Computed values

We ran N12 on Ta substituting for Nb (6-fold site) in LuAlNb2O8 (space group P1) (1 in 6) (remark: doubtful: it includes the strain energy of another functional's geometry) and found that its substitution energy E$_{sub}$ is -0.5 eV.

We ran vdW-DF on Ru$_{5}$Rh$_{7}$ (space group P2/m) and found that its electronic density of states near the Fermi level (within about 0.4 eV) is 1.092 states/eV per atom.

We ran GGA-PBEsol on Co$_{4}$Ni$_{3}$ (space group P6$_{3}$/m) and found that its electronic density of states near the Fermi level (within about 0.4 eV) is 1.035 states/eV per atom, its spin polarization around the Fermi energy is -62.78 % and its max. atomic spin moment m$_{s}$ is 1.675 μB.

When a (101)-oriented surface of MgZrN$_{2}$ (space group I4$_{1}$/amd) (8.0 Å thick) is calculated with GGA-PBEsol, the surface energy is 1.6 J/m².